Computed values

BaCuSiTe3 (space group Pc, monoclinic), start: r²SCAN by GW (G0W0 from r²SCAN) => calculated electronic band gap 2.30 eV; vs experiment: BaCuSiTe3 (monoclinic): band gap 1.65 eV
Zn16RhSi15O48 (space group P1, triclinic) by r2SCAN => ΔH_f -2.35 eV/atom
Ti2NbGe2 (space group P4/mbm) by r2SCAN => mass density 6.87 g/cc, signed distance to the hull of all other phases (positive above) 19 meV atom⁻¹, cohesive energy E_c 5.39 eV/atom, D(E_F) 0.47 per eV per atom
Ca6GeO8 (space group Fm-3m, cubic) by r²SCAN, at 300 K with vibrations => V(300 K) from r2SCAN with phonon contributions 14.03 Å³ per atom
TaNb4C4 (space group I4/m, tetragonal), dilute limit of Be doping by r2SCAN => solution energy of Be on the C site 1.32 eV, ΔH_sol(Be on C site) at saturation 1.48 eV, volume change per Be atom substituting for C 4.5 Å3
ZrTc2 (space group P63/mmc), (10-11) surface by PBEsol => surface energy per unit area 2.81 J m-2
PtIn7As8S32 (space group C2, monoclinic) by r²SCAN+rVV10 => ΔH_f -0.26 eV/atom
BaPbTi2O6 (space group Amm2), K on Ba's site by the study of a defect in DD-RSH-CAM (with r²SCAN's lattice and size correction) => donor ionisation energy E_C − E_D calculated with DD-RSH-CAM 3.62 eV, DD-RSH-CAM acceptor transition level of the defect relative to the valence band maximum 0.34 eV, min(E_T − E_V, E_C − E_T) for the deepest defect level in DD-RSH-CAM 0.34 eV
MgBeSi2P4 (space group I-42m, tetragonal) by an optimally tuned hybrid (PBE-based) => min. direct gap minus E_g (optimally tuned hybrid DFT) 0.00 eV, tuned short-range Hartree–Fock exchange fraction 23.9 %, Wannier function spread (tuning orbital) 2.86 Å²
Ti8CoOs3 (space group P4/mmm) by r2SCAN (remark: the magnetic order is undecided) => net magnetic moment μ 0.00 μB/atom
Al2Se3 (space group Cc, monoclinic) by HSE06 => calculated E_g^dir 2.94 eV, calculated E_g (with SOC) 2.90 eV; vs experiment: band gap 3.1 eV (α, monoclinic)
FeCo4Ga (space group C2/m) by r2SCAN => maximum local magnetic moment 3.01 μ_B, saturation magnetization 1.68 T, modulus of the electron spin polarization P(E_F) 58 %, energy gain of the FM state over the most stable alternative spin configuration 51 meV per magnetic atom
TaNi2Ru (space group Cmcm) by r2SCAN => net magnetic moment μ 0.19 μB/atom
alpha-VIr (space group Cmmm, orthorhombic) by r2SCAN (remark: the magnetic order is undecided) => net magnetic moment μ 0.00 μB/atom
ordered W0.875Mo0.125 (space group R-3m, rhombohedral) by revTPSS => average volume per atom 15.6 Å³ per atom
TiTe7Se8O32 (space group P1, triclinic) by r²SCANh => calculated electronic band gap 3.95 eV
HoMgIn (space group P-62m), (10-10) surface by r2SCAN => surface energy per unit area 1.22 J m-2
Ag7CoSb8S8 (space group P1, triclinic) by r²SCAN+rVV10 => maximum local magnetic moment 1.76 μ_B, saturation magnetization 0.00 T, energy gain of the FM state over the most stable alternative spin configuration -6 meV per magnetic atom
Sc3Mg3Pd2 (space group P-62m) by r2SCAN => mass density 4.24 g/cc, signed distance to the hull of all other phases (positive above) 6 meV atom⁻¹, cohesive energy E_c 3.66 eV/atom, D(E_F) 0.63 per eV per atom
BaIBr (space group Pnma), (102) surface by r²SCAN+rVV10 => surface energy per unit area 0.39 J m-2
ordered ZnTe0.75Se0.25 (space group P-43m, cubic) by an optimally tuned hybrid (PBE-based, with a spin-orbit correction) => min. direct gap minus E_g (optimally tuned hybrid DFT) 0.00 eV
PtZn7Ge8As12P4 (space group P1, triclinic) by HSE06 => calculated electronic band gap 0.00 eV
Bi4As2Se3 (space group P-3m1, trigonal), interstitial H by the study of a defect in HSE06 (with r²SCAN+rVV10's lattice and size correction) => formation energy of interstitial H⁺ at the valence band maximum (HSE06, relative to H2 gas) 0.61 eV
HoRh4Si2 (space group Pnma), (110) surface by r2SCAN => surface energy per unit area 2.00 J m-2